Computed values

According to vdW-DF, Pt2Pd6AsP in Cm (remark: doubtful: it includes the strain energy of another functional's geometry) has an energy of mixing from PtPd3P and PtPd3As in the C2/m structure of 5.555 meV/atom.